Relaxed structures from a DFT study of SiH2Cl adsorbed on Si-terminated Mo3Si(110) precovered with 8.9 Si per nm²

They can include metastable forms and reference structures, such as a clean host or a free molecule. Learned potentials proposed many of the starting structures, and made any amorphous part.

A slab (ClH2Mo48Si37), relaxed in rev-vdW-DF2 with the first 32 atoms held:
88
Lattice="11.9807 0 0 -3.9936 11.2955 0 0 0 25" pbc="T T F"
Si 5.99 0 6
Si 9.984 1.412 6
Si 1.997 2.824 6
Si 5.99 4.236 6
Si -1.997 5.648 6
Si 1.997 7.06 6
Si 5.99 8.472 6
Si -1.997 9.884 6
Mo 0.499 0.706 6.865
Mo 3.494 0.706 6.865
Mo -0.499 3.53 6.865
Mo 8.486 3.53 6.865
Mo 4.493 6.354 6.865
Mo 7.488 6.354 6.865
Mo 0.499 9.178 6.865
Mo 3.494 9.178 6.865
Mo 7.987 0.706 7.729
Mo 5.99 2.118 7.729
Mo 3.994 3.53 7.729
Mo 1.997 4.942 7.729
Mo 0 6.354 7.729
Mo -1.997 7.766 7.729
Mo 7.987 9.178 7.729
Mo 5.99 10.589 7.729
Mo 1.498 2.118 8.594
Mo 10.483 2.118 8.594
Mo 6.489 4.942 8.594
Mo 9.485 4.942 8.594
Mo 2.496 7.766 8.594
Mo 5.491 7.766 8.594
Mo -1.498 10.589 8.594
Mo 1.498 10.589 8.594
Si 7.983 2.827 9.448
Si 7.983 7.064 9.431
Si 0.012 8.476 9.437
Si 3.982 9.877 9.438
Si -3.988 11.289 9.43
Si 3.991 1.407 9.45
Si 0.004 4.233 9.452
Si 3.993 5.658 9.453
Mo 9.444 0.663 10.302
Mo 6.493 0.768 10.329
Mo 5.437 3.487 10.301
Mo 2.547 3.594 10.301
Mo 1.5 6.29 10.341
Mo -1.452 6.394 10.305
Mo -2.528 9.135 10.307
Mo 6.523 9.219 10.306
Mo 2.011 0.715 11.122
Mo -0.025 2.086 11.124
Mo 8.001 4.969 11.121
Mo 5.973 6.34 11.127
Mo 9.979 3.529 11.16
Mo 3.998 7.755 11.17
Mo 1.998 9.177 11.17
Mo -0.006 10.595 11.163
Mo 7.631 2.2 12.113
Mo 0.346 4.855 12.124
Mo 8.438 7.649 12.092
Mo -0.41 7.878 12.074
Mo 4.411 10.479 12.07
Mo 7.545 10.706 12.096
Mo 4.417 2.057 12.225
Mo 3.555 5.012 12.31
Si 1.966 2.913 12.644
Si 5.995 4.118 12.676
Si 6.079 0.142 12.802
Si 9.957 1.333 12.779
Si -1.979 5.72 12.777
Si 1.9 6.923 12.815
Si 6.112 8.609 12.764
Si -2.1 9.759 12.764
Si 0.863 0.9 13.643
Si 7.146 6.14 13.636
Si 3.245 8.847 13.645
Si 3.293 0.331 13.674
Si -0.46 3.043 13.693
Si 8.434 4.001 13.697
Si 4.763 6.788 13.669
Si 0.715 9.539 13.65
H 3.438 4.809 14.12
Si 8.011 0.76 14.304
Si -0.046 6.31 14.304
Si -2.049 7.77 14.295
Si 6.03 10.606 14.304
Si 3.966 3.204 14.408
H 2.794 2.979 15.32
Cl 5.439 3.631 15.875

A slab (ClH2Mo48Si37), relaxed in rev-vdW-DF2 with the first 32 atoms held:
88
Lattice="11.9807 0 0 -3.9936 11.2955 0 0 0 25" pbc="T T F"
Si 5.99 0 6
Si 9.984 1.412 6
Si 1.997 2.824 6
Si 5.99 4.236 6
Si -1.997 5.648 6
Si 1.997 7.06 6
Si 5.99 8.472 6
Si -1.997 9.884 6
Mo 0.499 0.706 6.865
Mo 3.494 0.706 6.865
Mo -0.499 3.53 6.865
Mo 8.486 3.53 6.865
Mo 4.493 6.354 6.865
Mo 7.488 6.354 6.865
Mo 0.499 9.178 6.865
Mo 3.494 9.178 6.865
Mo 7.987 0.706 7.729
Mo 5.99 2.118 7.729
Mo 3.994 3.53 7.729
Mo 1.997 4.942 7.729
Mo 0 6.354 7.729
Mo -1.997 7.766 7.729
Mo 7.987 9.178 7.729
Mo 5.99 10.589 7.729
Mo 1.498 2.118 8.594
Mo 10.483 2.118 8.594
Mo 6.489 4.942 8.594
Mo 9.485 4.942 8.594
Mo 2.496 7.766 8.594
Mo 5.491 7.766 8.594
Mo -1.498 10.589 8.594
Mo 1.498 10.589 8.594
Si 0.008 0 9.443
Si 3.996 1.405 9.439
Si 3.987 5.655 9.438
Si 7.983 7.06 9.437
Si 0.003 8.477 9.437
Si 3.995 9.878 9.431
Si 7.997 2.822 9.45
Si -0.015 4.233 9.452
Mo 6.532 0.75 10.315
Mo 9.465 0.665 10.318
Mo 5.468 3.474 10.286
Mo 2.507 3.589 10.296
Mo 1.451 6.307 10.315
Mo -1.471 6.399 10.323
Mo -2.528 9.133 10.321
Mo 6.536 9.217 10.315
Mo 2.018 0.734 11.13
Mo 0.003 2.116 11.15
Mo 7.979 4.941 11.137
Mo 5.97 6.325 11.124
Mo 3.998 7.756 11.139
Mo 9.98 3.524 11.171
Mo 2 9.184 11.162
Mo 0.001 10.603 11.15
Mo 4.477 2.046 12.068
Mo 7.63 2.173 12.133
Mo 3.526 5.005 12.07
Mo 8.416 7.628 12.118
Mo -0.418 7.921 12.107
Mo 4.421 10.453 12.073
Mo 7.554 10.712 12.115
Mo 0.344 4.885 12.16
Si 2.095 2.95 12.746
Si 5.905 4.103 12.733
Si 1.952 6.935 12.737
Si 6.077 0.132 12.777
Si 9.972 1.34 12.798
Si 9.946 5.688 12.781
Si 6.075 8.561 12.765
Si -2.094 9.794 12.777
Si 3.32 0.449 13.649
Si 0.885 0.936 13.633
Si 7.077 6.124 13.638
Si 4.645 6.633 13.649
Si 3.264 8.812 13.648
Si -0.433 3.052 13.706
Si 8.402 3.99 13.699
Si 0.751 9.566 13.657
Si -0.098 6.408 14.152
Si 8.044 0.678 14.296
Si -2.168 7.756 14.286
Si 6.076 10.557 14.289
Si 0.639 6.443 16.367
Cl 2.452 5.437 16.512
H 0.828 7.85 16.822
H -0.341 5.731 17.235

A slab (ClH2Mo48Si37), relaxed in rev-vdW-DF2 with the first 32 atoms held:
88
Lattice="11.9807 0 0 -3.9936 11.2955 0 0 0 25" pbc="T T F"
Si 5.99 0 6
Si 9.984 1.412 6
Si 1.997 2.824 6
Si 5.99 4.236 6
Si -1.997 5.648 6
Si 1.997 7.06 6
Si 5.99 8.472 6
Si -1.997 9.884 6
Mo 0.499 0.706 6.865
Mo 3.494 0.706 6.865
Mo -0.499 3.53 6.865
Mo 8.486 3.53 6.865
Mo 4.493 6.354 6.865
Mo 7.488 6.354 6.865
Mo 0.499 9.178 6.865
Mo 3.494 9.178 6.865
Mo 7.987 0.706 7.729
Mo 5.99 2.118 7.729
Mo 3.994 3.53 7.729
Mo 1.997 4.942 7.729
Mo 0 6.354 7.729
Mo -1.997 7.766 7.729
Mo 7.987 9.178 7.729
Mo 5.99 10.589 7.729
Mo 1.498 2.118 8.594
Mo 10.483 2.118 8.594
Mo 6.489 4.942 8.594
Mo 9.485 4.942 8.594
Mo 2.496 7.766 8.594
Mo 5.491 7.766 8.594
Mo -1.498 10.589 8.594
Mo 1.498 10.589 8.594
Si 0.008 0 9.443
Si 3.995 1.405 9.439
Si 7.997 2.822 9.45
Si 3.987 5.655 9.439
Si 7.983 7.061 9.438
Si 0.003 8.478 9.437
Si 3.995 9.878 9.431
Si -0.014 4.233 9.454
Mo 6.532 0.75 10.315
Mo 9.465 0.664 10.318
Mo 5.467 3.473 10.287
Mo 2.506 3.589 10.297
Mo 1.451 6.306 10.313
Mo -1.471 6.398 10.322
Mo -2.528 9.133 10.321
Mo 6.536 9.216 10.315
Mo 2.018 0.734 11.131
Mo 0.004 2.117 11.148
Mo 7.98 4.94 11.137
Mo 5.97 6.323 11.126
Mo 3.999 7.755 11.141
Mo 0 10.603 11.149
Mo 9.98 3.523 11.168
Mo 2.001 9.186 11.163
Mo 4.478 2.044 12.068
Mo 7.631 2.172 12.133
Mo 3.525 5.004 12.073
Mo 8.42 7.625 12.12
Mo -0.419 7.923 12.101
Mo 4.423 10.453 12.072
Mo 7.556 10.713 12.115
Mo 0.343 4.89 12.163
Si 2.093 2.951 12.745
Si 5.907 4.101 12.733
Si 1.952 6.937 12.728
Si 6.077 0.131 12.777
Si 9.975 1.341 12.799
Si 9.95 5.685 12.781
Si 6.078 8.56 12.767
Si -2.094 9.793 12.78
Si 3.316 0.449 13.649
Si 0.879 0.942 13.634
Si 7.08 6.12 13.638
Si 4.649 6.63 13.65
Si 3.266 8.813 13.646
Si -0.439 3.06 13.707
Si 8.408 3.988 13.699
Si 0.755 9.561 13.657
Si -0.093 6.438 14.162
Si 8.047 0.676 14.296
Si -2.169 7.744 14.289
Si 6.079 10.556 14.29
H 2.359 6.112 16.179
Si 0.896 6.389 16.281
H 0.632 7.64 17.047
Cl 0.023 4.794 17.285

A slab (ClH2Mo48Si37), relaxed in rev-vdW-DF2 with the first 32 atoms held:
88
Lattice="11.9807 0 0 -3.9936 11.2955 0 0 0 25" pbc="T T F"
Si 5.99 0 6
Si 9.984 1.412 6
Si 1.997 2.824 6
Si 5.99 4.236 6
Si -1.997 5.648 6
Si 1.997 7.06 6
Si 5.99 8.472 6
Si -1.997 9.884 6
Mo 0.499 0.706 6.865
Mo 3.494 0.706 6.865
Mo -0.499 3.53 6.865
Mo 8.486 3.53 6.865
Mo 4.493 6.354 6.865
Mo 7.488 6.354 6.865
Mo 0.499 9.178 6.865
Mo 3.494 9.178 6.865
Mo 7.987 0.706 7.729
Mo 5.99 2.118 7.729
Mo 3.994 3.53 7.729
Mo 1.997 4.942 7.729
Mo 0 6.354 7.729
Mo -1.997 7.766 7.729
Mo 7.987 9.178 7.729
Mo 5.99 10.589 7.729
Mo 1.498 2.118 8.594
Mo 10.483 2.118 8.594
Mo 6.489 4.942 8.594
Mo 9.485 4.942 8.594
Mo 2.496 7.766 8.594
Mo 5.491 7.766 8.594
Mo -1.498 10.589 8.594
Mo 1.498 10.589 8.594
Si 0.006 0.004 9.439
Si 3.998 1.401 9.442
Si 3.988 5.652 9.434
Si 7.981 7.063 9.44
Si -0.001 8.483 9.431
Si 3.994 9.876 9.438
Si 7.998 2.823 9.452
Si -0.008 4.235 9.451
Mo 6.539 0.745 10.321
Mo 9.462 0.658 10.325
Mo 5.473 3.47 10.288
Mo 2.517 3.579 10.289
Mo 1.456 6.309 10.312
Mo -1.475 6.402 10.313
Mo -2.547 9.146 10.323
Mo 6.529 9.225 10.315
Mo 2.012 0.73 11.137
Mo 0.005 2.116 11.142
Mo 7.987 4.948 11.14
Mo 5.968 6.317 11.119
Mo 3.988 7.748 11.14
Mo 9.989 3.541 11.164
Mo 1.997 9.176 11.167
Mo 0.002 10.603 11.152
Mo 4.477 2.048 12.071
Mo 7.639 2.185 12.14
Mo 0.367 4.884 12.131
Mo 3.509 5.013 12.063
Mo 8.431 7.627 12.119
Mo -0.423 7.906 12.069
Mo 4.415 10.43 12.113
Mo 7.549 10.717 12.158
Si 2.087 2.952 12.739
Si 5.898 4.116 12.733
Si 6.078 8.502 12.722
Si 6.074 0.137 12.781
Si 9.984 1.397 12.778
Si -1.964 5.719 12.786
Si 1.915 6.929 12.771
Si -2.082 9.788 12.782
Si 7.103 6.12 13.641
Si 3.344 0.436 13.65
Si 0.907 0.931 13.656
Si -0.43 3.075 13.695
Si 8.464 4.014 13.684
Si 4.662 6.602 13.65
Si 3.231 8.796 13.658
Si 0.742 9.544 13.652
Si 6.011 10.582 14.145
Si 8.048 0.802 14.288
Si -0.035 6.395 14.297
Si -2.072 7.79 14.275
Si 5.879 9.917 16.379
H 4.455 9.589 16.679
Cl 7.04 8.234 16.773
H 6.37 11.011 17.262
